At the r²SCAN on HSE06 geometries level, the Sn-W pair (Sn(Hf)–W(Hf)) in monoclinic HfO2 in P2_1/c, #14 (charge -1, spin 1/2, about C1 symmetry, nucleus: W with 7 O at 2.03 to 2.18 Å, part of the defect and with the most spin) (remark: this charge is never the stable one; may be spin-contaminated) shows a Voronoi atomic spin population ρ of 1.376 electrons.